{"compound": "Ca₂RhPt₃Si₄", "space_group": "P4̄m2", "system": "neutral Ca-on-Pt antisite (Ca_Pt) (4-fold site), supercell size: 40 atoms", "method": "PBEsol", "electronic DOS in a window of about ±0.4 eV centered on the Fermi energy [states/eV per atom]": 0.426}
{"compound": "MoN", "space_group": "P3m1", "system": "Ru incorporated on the Mo sublattice (Ru_Mo), on 1 of 18 sublattice sites", "method": "SG4", "remark": "doubtful: it includes the strain energy of another functional's geometry", "substitution energy [eV]": 1.69}
{"compound": "AuAg4In", "space_group": "P3m1", "system": "(11-20) surface, 7.4 Å film", "method": "r²SCAN", "surface energy per unit area [J/m²]": 0.78}
{"compound": "Ta₂OsRu", "space_group": "C2", "method": "rMS-RPBEl", "electronic DOS in a window of about ±0.4 eV centered on the Fermi energy [states/eV per atom]": 0.658}
{"compound": "HfFe₂Al", "space_group": "P4/mmm", "method": "PBEsol", "electronic DOS in a window of about ±0.4 eV centered on the Fermi energy [states/eV per atom]": 1.059, "spin polarisation near the Fermi level [%]": -40.21, "maximum spin magnetic moment on a single atom [μ_B]": 0.435}
{"compound": "InSiO₃", "space_group": "P3̄1m", "method": "HLE16", "median energy of optical excitations [eV]": 9.719}
{"compound": "Pt₅PdCu₆", "space_group": "P2/m", "system": "(001)-oriented surface, film thickness 19.5 Å", "method": "HSE06", "E_vac − EF [eV]": 5.25}
{"compound": "Ru₄Pt₃", "space_group": "I4/mmm", "system": "neutral Ru-on-Pt antisite (Ru_Pt) (next to 8 Pt and 4 Ru), 35-site supercell, μ_Ru at the Ru-rich limit", "method": "PET-OMat-S (machine-learned potential)", "ΔEf [eV]": 0.35}
{"compound": "Ti₄Co₅Cu", "space_group": "P4/mmm", "method": "PET-OMat-S (machine-learned potential)", "volume [Å3/atom]": 12.8}
{"compound": "Ti4O", "space_group": "Pmmm", "method": "PBEsol", "electronic DOS in a window of about ±0.4 eV centered on the Fermi energy [states/eV per atom]": 0.715}
{"compound": "AgIn", "space_group": "P2₁/m", "method": "HISS", "theoretical band gap Eg [eV]": 0.00}
{"compound": "In₃Sn₃Se₈", "space_group": "R3̄m", "system": "Te incorporated on the Se sublattice (Te_Se) (next to 1 In and 3 Sn), on 1 of 16 sublattice sites", "method": "PET-OMAD-S (machine-learned potential)", "substitution energy [eV]": 0.50}
{"compound": "Sc2BiSe", "space_group": "R-3m", "system": "In substituting for Sc, 1 in 14", "method": "r²SCAN", "electronic DOS in a window of about ±0.4 eV centered on the Fermi energy [states/eV per atom]": 0.462}
{"compound": "Ni₆In₂SnSb", "space_group": "P6̄m2", "system": "(112̄0)-oriented surface, film thickness 8.3 Å", "method": "LDA", "E_vac − EF [eV]": 4.86}
{"compound": "Zr₂VAl₃", "space_group": "R3̄m", "system": "neutral Zr vacancy (Vac_Zr), 24-atom host supercell, chemical potentials taken from the elemental phases", "method": "PET-OMat-S (machine-learned potential)", "ΔEf [eV]": 2.99}
{"compound": "In3GaSbAs3", "space_group": "Pm", "method": "HSE06", "hole conductivity effective mass (directional harmonic mean) [mₑ]": 0.428}
{"compound": "ordered Hf₀.₄Zr₀.₄Ti₀.₂Se₂", "space_group": "Cm", "system": "2D slab, layer number N = 1", "method": "HSE06+D3", "VBM depth below vacuum [eV]": 5.97}
{"compound": "LiPF6", "space_group": "Fm-3m", "system": "(110) surface, 12.9 Å film", "method": "r2SCAN+D4", "surface energy per unit area [J/m²]": 0.29}
{"compound": "Nb₄NiInC₂", "space_group": "P6̄m2", "system": "(112̄0)-oriented surface, film thickness 4.7 Å", "method": "HSE06", "theoretical band gap Eg [eV]": 0.00}
{"compound": "ordered Ba₂.₅Sr₀.₅Mg₂", "space_group": "P4/mmm", "system": "Y incorporated on the Ba sublattice (Y_Ba) (4-fold site), on 1 of 20 sublattice sites", "method": "r²SCAN", "substitution energy [eV]": 0.60}
{"compound": "ZnC₄H₂O₄", "space_group": "C2/c", "system": "P incorporated on the C sublattice (P_C) (next to 1 H), P doping level: 12.5%", "method": "evGW0@r2SCAN", "remark": "doubtful", "theoretical largest spacing between adjacent energy levels near the Fermi level [eV]": 3.737}
{"compound": "Mg2CoBr6", "space_group": "P-31m", "system": "sheet, 1 layer", "method": "r2SCAN+rVV10", "cleaving energy [J/m²]": 0.19}
{"compound": "Pd₃Au₁₂In", "space_group": "P4/mmm", "system": "neutral Pd vacancy (V_Pd) (site 2 of 2), supercell size: 32 atoms", "method": "PBEsol", "electronic DOS in a window of about ±0.4 eV centered on the Fermi energy [states/eV per atom]": 0.317}
{"compound": "TiSb₃P", "space_group": "Pm", "method": "HSE06", "ΔEf [eV atom⁻¹]": -0.09}
{"compound": "La₃Pt₇Ag₂", "space_group": "C2/m", "system": "neutral Pt vacancy (V_Pt) (7-fold site), supercell size: 36 atoms", "method": "r²SCAN", "average nearest-neighbor outward relaxation at the defect site [Å]": -0.040, "largest atomic shift in the host crystal [Å]": 0.325}
{"compound": "ordered Ge₀.₅Si₀.₅O₂", "space_group": "Cmmm", "system": "(010)-oriented surface, film thickness 12.3 Å", "method": "HSEsol", "VBM depth below vacuum [eV]": 9.05}
{"compound": "RuCu4Al5", "space_group": "Cm", "system": "neutral Cu vacancy (next to 6 Al, 3 Cu and 1 Ru), 30-atom cell", "method": "MGGAC", "electronic DOS in a window of about ±0.4 eV centered on the Fermi energy [states/eV per atom]": 0.333}
{"compound": "Cs2PdTe2", "space_group": "Immm", "system": "(010) surface, 12.3 Å film", "method": "PBEsol", "electron affinity [eV]": 3.58}
{"compound": "Ca4Sn2N", "space_group": "I41/amd", "system": "C substituting for N, 1 in 4", "method": "r²SCAN", "substitution energy [eV]": 3.10}
{"compound": "BaTaSbO6", "space_group": "P312", "method": "PBEsol", "ΔEf [eV atom⁻¹]": -2.52}
{"compound": "Cs₂Ga₂As₂O", "space_group": "C2/m", "method": "OFR2", "remark": "doubtful", "hole conductivity effective mass (directional harmonic mean) [mₑ]": 0.503}
{"compound": "FrAsTeO₆", "space_group": "P312", "system": "neutral O vacancy (V_O), 27-atom host supercell, chemical potentials taken from the elemental phases", "method": "r²SCAN", "remark": "doubtful", "ΔEf [eV]": 2.24}